Computed values

CdGaIO6 in P-31c was studied in r²SCAN shifted to the HSE06 gap, where its ordinary index n_o at 589 nm (E ⊥ c) equals 1.96 and its refractive index at 589 nm for light polarized along c equals 1.92. the barium yttrium zinc oxide BaY₂ZnO₅ in Pnma was studied in r²SCAN shifted to the HSE06 gap, where its refractive index for 589 nm light polarised parallel to the a-axis equals 2.02, its refractive index at 589 nm for light polarized along b equals 2.01 and its refractive index at 589 nm for light polarized along c equals 2.01. the magnesium zirconium titanium nitride Mg₃Zr₂TiN₆ in C2/m was studied in r²SCAN shifted to the HSE06 gap, where its index of refraction at 589 nm for light polarized 35° from the c-axis equals 2.81, its real part of the refractive index at 589 nm with the electric field 48° off the a axis equals 3.17 and its refractive index at 589 nm for light polarized along b equals 3.19. the calcium magnesium plutonium nitride Ca₂Mg₂PuN₄ in C2/m was studied in r²SCAN shifted to the HSE06 gap, where its index of refraction at 589 nm for light polarized 18° from the c-axis equals 2.50, its principal refractive index at 589 nm (19° from b) equals 2.80 and its real part of the refractive index at 589 nm with the electric field 28° off the a axis equals 3.03. Within r²SCAN+rVV10 shifted to the HSE06 gap, C₈H₁₂Ag₂N₄O₆S in C2/c is found to have a refractive index at 589 nm for light polarized along b of 1.79, a real part of the refractive index at 589 nm with the electric field 38° off the a axis of 1.80 and an index of refraction at 589 nm for light polarized 23° from the c-axis of 1.91. Within r²SCAN shifted to the HSE06 gap, the rubidium sodium neptunium fluoride RbNaNpF₆ in P-31c is found to have an ordinary index n_o at 589 nm (E ⊥ c) of 1.41 and a refractive index at 589 nm for light polarized along c of 1.40. the silver neptunium oxide Ag₂NpO₄ in C2/m was studied in r²SCAN shifted to the HSE06 gap, where its refractive index at 589 nm for light polarized along c equals 2.42, its refractive index at 589 nm normal to the bc plane equals 2.70 and its refractive index at 589 nm for light polarized along b equals 2.76. the rubidium gallium hafnium selenide RbGaHfSe₃ in P2₁/m was studied in r²SCAN+rVV10 shifted to the HSE06 gap, where its real part of the refractive index at 589 nm with the electric field 28° off the a axis equals 2.69, its index of refraction at 589 nm for light polarized 39° from the c-axis equals 4.18 and its refractive index at 589 nm for light polarized along b equals 4.62. Within r²SCAN+U shifted to the HSE06 gap, BiFeF6 in R-3 is found to have an ordinary index n_o at 589 nm (E ⊥ c) of 1.67 and a refractive index at 589 nm for light polarized along c of 1.69. Within r²SCAN shifted to the HSE06 gap, Lu₂W₃O₁₂ (lutetium tungstate) in Pbcn is found to have a refractive index for 589 nm light polarised parallel to the a-axis of 1.75, a refractive index at 589 nm for light polarized along b of 1.76 and a refractive index at 589 nm for light polarized along c of 1.75. Within r²SCAN shifted to the HSE06 gap, O₆SbSrTa in P-31c is found to have an ordinary index n_o at 589 nm (E ⊥ c) of 1.94 and a refractive index at 589 nm for light polarized along c of 1.83. Within r²SCAN+rVV10 shifted to the HSE06 gap, the rubidium actinium bismuth sulfide Rb₄Ac₃BiS₈ in R-3m is found to have an ordinary index n_o at 589 nm (E ⊥ c) of 2.41 and a refractive index at 589 nm for light polarized along c of 2.25. Within r²SCAN+U shifted to the HSE06 gap, the barium cobalt scandium oxide Ba₃CoScO₆ in R-3c is found to have an ordinary index n_o at 589 nm (E ⊥ c) of 2.08 and a refractive index at 589 nm for light polarized along c of 2.18. Within r²SCAN shifted to the HSE06 gap + spin-orbit coupling, Al₅Po₃Sb₃ in Pmm2 is found to have a refractive index for 589 nm light polarised parallel to the a-axis of 3.63, a refractive index at 589 nm for light polarized along b of 4.06 and a refractive index at 589 nm for light polarized along c of 3.89. Cu2ZnSiSe3S in Cm was studied in r²SCAN shifted to the HSE06 gap, where its real part of the refractive index at 589 nm with the electric field 4° off the a axis equals 2.86, its refractive index at 589 nm for light polarized along b equals 2.92 and its refractive index at 589 nm nearly normal to the ab plane equals 3.07. Au(AsF6)F in P21/c was studied in r²SCAN+rVV10 shifted to the HSE06 gap, where its refractive index at 589 nm normal to the bc plane equals 1.50, its refractive index at 589 nm for light polarized along b equals 1.59 and its refractive index at 589 nm for light polarized along c equals 2.10. the rubidium yttrium neptunium telluride Rb₃Y₂NpTe₆ in C2/m was studied in r²SCAN+rVV10 shifted to the HSE06 gap, where its refractive index at 589 nm normal to the ab plane equals 2.44, its refractive index at 589 nm for light polarized along b equals 2.67 and its refractive index for 589 nm light polarised parallel to the a-axis equals 2.81. Within r²SCAN+rVV10 shifted to the HSE06 gap, C₁₅H₇N₃S₂ in P2₁/m is found to have a refractive index at 589 nm for light polarized along b of 1.70, an index of refraction at 589 nm for light polarized 54° from the c-axis of 2.14 and a real part of the refractive index at 589 nm with the electric field 31° off the a axis of 3.05. Within r²SCAN+rVV10 shifted to the HSE06 gap, CrGeLiS₃ in P2₁/m is found to have an index of refraction at 589 nm for light polarized 36° from the c-axis of 2.85, a real part of the refractive index at 589 nm with the electric field 25° off the a axis of 3.09 and a refractive index at 589 nm for light polarized along b of 3.72. Within r²SCAN+rVV10 shifted to the HSE06 gap, Ba2MnZrTe5 in Cmc21 is found to have a refractive index for 589 nm light polarised parallel to the a-axis of 3.38, a refractive index at 589 nm for light polarized along b of 3.91 and a refractive index at 589 nm for light polarized along c of 3.56. Cu₂SSeTeZr in C2/m was studied in r²SCAN shifted to the HSE06 gap, where its real part of the refractive index at 589 nm with the electric field 25° off the a axis equals 3.69, its refractive index at 589 nm for light polarized along b equals 3.90 and its index of refraction at 589 nm for light polarized 19° from the c-axis equals 4.60. Within r²SCAN+U shifted to the HSE06 gap, the niobium vanadium oxide NbV₃O₈ in Cm is found to have a principal refractive index at 589 nm (9° from b) of 2.30, an index of refraction at 589 nm for light polarized 25° from the c-axis of 2.49 and a real part of the refractive index at 589 nm with the electric field 42° off the a axis of 2.94. Within r²SCAN+U+rVV10 shifted to the HSE06 gap, the rubidium sodium cobalt bromide RbNaCoBr₄ in P2₁/m is found to have a refractive index at 589 nm for light polarized along b of 1.75, an index of refraction at 589 nm for light polarized 28° from the c-axis of 1.76 and a real part of the refractive index at 589 nm with the electric field 46° off the a axis of 1.76. Within r²SCAN+rVV10 shifted to the HSE06 gap, C₄H₃Cl₂NS in P2₁/c is found to have a real part of the refractive index at 589 nm with the electric field 25° off the a axis of 1.63, a refractive index at 589 nm for light polarized along b of 1.92 and an index of refraction at 589 nm for light polarized 29° from the c-axis of 2.06. FrNiO2 in C2/m was studied in r²SCAN+U shifted to the HSE06 gap, where its refractive index at 589 nm for light polarized along b equals 1.67, its real part of the refractive index at 589 nm with the electric field 18° off the a axis equals 1.99 and its index of refraction at 589 nm for light polarized 20° from the c-axis equals 2.36. Within r²SCAN shifted to the HSE06 gap, AlF₃H₂Rb₂ in Cmmm is found to have a refractive index for 589 nm light polarised parallel to the a-axis of 1.47, a refractive index at 589 nm for light polarized along b of 1.46 and a refractive index at 589 nm for light polarized along c of 1.46. the manganese tantalum oxide MnTaO₄ in P2/c was studied in r²SCAN+U shifted to the HSE06 gap, where its refractive index at 589 nm for light polarized along b equals 2.30, its refractive index for 589 nm light polarised parallel to the a-axis equals 2.51 and its refractive index at 589 nm for light polarized along c equals 2.58. Ac₂Mn₂O₃Se₂ in I4/mmm was studied in r²SCAN shifted to the HSE06 gap, where its ordinary index n_o at 589 nm (E ⊥ c) equals 2.42 and its refractive index at 589 nm for light polarized along c equals 2.33. Within r²SCAN+rVV10 shifted to the HSE06 gap, C6H8CaO7 in C2/m is found to have an index of refraction at 589 nm for light polarized 10° from the c-axis of 1.63, a refractive index at 589 nm for light polarized along b of 1.69 and a real part of the refractive index at 589 nm with the electric field 28° off the a axis of 2.31. Within r²SCAN shifted to the HSE06 gap, NaO₄ in P4/mbm is found to have an ordinary index n_o at 589 nm (E ⊥ c) of 2.38 and a refractive index at 589 nm for light polarized along c of 1.85. EuNa₄Se₆Si₂ in C2 was studied in r²SCAN+rVV10 shifted to the HSE06 gap, where its refractive index at 589 nm normal to the ab plane equals 2.10, its refractive index at 589 nm for light polarized along b equals 2.26 and its refractive index for 589 nm light polarised parallel to the a-axis equals 2.26. F₄ORbV in P2₁/c was studied in r²SCAN shifted to the HSE06 gap, where its real part of the refractive index at 589 nm with the electric field 23° off the a axis equals 1.61, its refractive index at 589 nm for light polarized along b equals 1.64 and its index of refraction at 589 nm for light polarized 18° from the c-axis equals 1.70.